| crystal | symmetry | system | theory | remark | result |
|---|---|---|---|---|---|
| cubic Mg1 Se4 Zn3 | P-43m | Se-site Sn, alloy with ordered site occupancies | r2SCAN | the spin is unsure | unpaired electrons (charge +3) 1; unpaired electrons (charge +1) 1; unpaired electrons (charge -1) 1 |
| cubic Mg1 Se8 Zn7 | F-43m | Mg-site Hf, alloy with ordered site occupancies | r2SCAN | the spin is unsure | unpaired electrons (charge +2) 0.0; unpaired electrons (charge +1) 1 |
| YAG (Y3Al5O12) | Ia-3d | Y-site Ni | r2SCAN | - | unpaired electrons (charge +2) 3; unpaired electrons (charge -1) 2; unpaired electrons (charge -2) 1; local moment on the Ni atom (charge -1, in its PAW sphere) 1.68 μB; local moment on the Ni atom (charge -2, in its PAW sphere) 0.98 μB |
| cubic ZnS | - | Zn-site P | r2SCAN | - | unpaired electrons (charge +3) 0.0; unpaired electrons (charge +1) 0.0; unpaired electrons (charge 0) 1; unpaired electrons (charge -1) 0.0; unpaired electrons (charge -2) 1; local moment on the P atom (charge 0, in its PAW sphere) 0.33 μB |
| cubic Al1 As8 Ga7 | F-43m | Al-site Re, alloy with ordered site occupancies | r2SCAN | the spin is unsure | unpaired electrons (charge +1) 1; unpaired electrons (charge 0) 0.0; local moment on the Re atom (charge +1, in its PAW sphere) 0.72 μB |
| anatase TiO2 | I41/amd | Ni on Ti's site | r2SCAN | - | unpaired electrons (charge +4) 4 |
| ZnTe | F-43m | vanadium (V, which isn't a vacancy) on Zn's site | r2SCAN+rVV10 | - | unpaired electrons (charge +1) 2; unpaired electrons (charge 0) 3; unpaired electrons (charge -1) 4; local moment on the V atom (charge +1, in its PAW sphere) 2.07 μB; local moment on the V atom (charge 0, in its PAW sphere) 2.54 μB; local moment on the V atom (charge -1, in its PAW sphere) 2.87 μB |